Simulation summary

DD-RSH-CAM gives a bismuth-for-zinc substitution (Bi_Zn) in zinc-blende ZnTe an emission linewidth at 300 K for hole capture by the 0 charge state of 0.34 eV.